| crystal | symmetry | system | method | remark | highest zone-center phonon frequency [cm-1] |
|---|---|---|---|---|---|
| Cd5Se4Te | I-4m2 | - | PET-OMat-S (machine-learned potential) | without LO-TO splitting | 181 |
| PdAg3 | I4/mmm | +3% uniaxial strain along [001], other dimensions held | PBE | without LO-TO splitting | 157 |
| Al4P2AsSb | Pmm2 | -1.5% uniaxial strain along [001] | SevenNet-0 (machine-learned potential) | without LO-TO splitting | 383 |
| CaZn2P2 | P-3m1 | -1.5% biaxial strain in the (11-20) plane | PBEsol | without LO-TO splitting | 309 |
| Be2ZnCl6 | No. 21 | - | SevenNet-l3i5 (machine-learned potential) | without LO-TO splitting | 522 |
| tungsten disulfide | - | freestanding sheet, biaxial in-plane strain ε = +1.5% | SCAN | without LO-TO splitting | 436 |
| NbNiCuAl | P4mm | - | PET-OMat-S (machine-learned potential) | without LO-TO splitting | 306 |
| B2NAs | No. 187 | - | rev-vdW-DF2 | without LO-TO splitting | 1187 |